DFT results

Zn$_5$AuAg$_6$ [Immm, orthorhombic]
functional: r2SCAN
D(E$_F$): 0.27 per eV per atom